First-principles data

compound & system & theory & remark & initial-state O 1s core-level binding energy shift relative to the O average in the defect-free film [eV] & initial-state oxygen 1s core-electron binding energy minus that of the same atom without the defect [eV] \\
\hline
amorphous InGaZnO4 of low density (5.53 g/cm³) & O atom (bonded to 3 In and 1 Zn; 2.56 Å from the defect) at an O vacancy holding one H (charge +1; as H on metal; the missing O was bonded to 1 In and 2 Zn; nearest metals Zn at 1.5 Å, Zn at 1.6 Å, In at 2.5 Å, Ga at 2.9 Å and Zn at 3.4 Å) & DFT (r2SCAN) & not checked against measurements; a learned potential made the glass; without the cell's charged background, about 0.2 eV higher per unit of positive charge; with the core hole its sign may differ & 0.41 & 0.14 \\